Pt3Cu2 (P4/m), (110) surface, 4.3 Å film; r2SCAN; surface formation energy: 2.12 J/m^2
Ti5Nb (Amm2), (010) surface, 6.5 Å film; r²SCAN+D3(BJ)-ATM (remark: doubtful: it includes the strain energy of another functional's geometry); surface formation energy: 2.21 J/m^2
orthorhombic FePt3Ni4 (Immm, #71), (010) facet, 9.4 Å thick layer; r²SCAN+rVV10 (remark: doubtful: it includes the strain energy of another functional's geometry); surface formation energy: 2.67 J/m^2
cubic Co2AlSi (Fm-3m, #225), (110) facet, 5.9 Å thick layer; r2SCAN (remark: doubtful); surface formation energy: 1.98 J/m^2
rhombohedral Sc3S2 (R-3c, #167), (0001) facet, 5.8 Å thick layer; SevenNet-0 (machine-learned potential) (remark: doubtful); surface formation energy: 0.83 J/m^2
triclinic Au3Ge2 (P-1, #2), (010) facet, 10.5 Å thick layer; r2SCAN (remark: doubtful: it includes the strain energy of another functional's geometry); surface formation energy: 0.51 J/m^2
tetragonal MgZr (P4/nmm, #129), (001) facet, 9.5 Å thick layer; EAM (force field); surface formation energy: 0.50 J/m^2
monoclinic Ta3TiC3Si (Cm, #8), (010) facet, 4.6 Å thick layer; r2SCAN; surface formation energy: 3.08 J/m^2
monoclinic ScIn2GaN4 (Cm, #8), (010) facet, 6.4 Å thick layer; r²SCAN+D3(BJ)-ATM (remark: doubtful: it includes the strain energy of another functional's geometry); surface formation energy: 2.05 J/m^2
tetragonal Y4ScS4 (I4/m, #87), (101) facet, 9.1 Å thick layer; LDA (remark: doubtful: it includes the strain energy of another functional's geometry); surface formation energy: 1.32 J/m^2
Ba2In2O5 (C2/m), (001) surface, 17.8 Å film; SCAN+rVV10 (remark: doubtful: it includes the strain energy of another functional's geometry); surface formation energy: 1.22 J/m^2
tetragonal NbMoN (P4/nmm, #129), (110) facet, 8.7 Å thick layer; PBEsol; surface formation energy: 2.45 J/m^2
orthorhombic InAuZrTe3 (Cmcm, #63), (010) facet, 14.9 Å thick layer; SG4 (remark: doubtful: it includes the strain energy of another functional's geometry); surface formation energy: 0.11 J/m^2
AgAuTe (C2/m), (001) surface, 22.2 Å film; PBEsol; surface formation energy: 0.37 J/m^2
tetragonal ordered Zr0.75Ti0.25N (I4/mmm, #139), (100) facet, 6.7 Å thick layer; PBEsol; surface formation energy: 1.53 J/m^2
monoclinic Au4Cu2Zn3 (C2/m, #12), (001) facet, 5.9 Å thick layer; PET-OMAD-S (machine-learned potential); surface formation energy: 0.98 J/m^2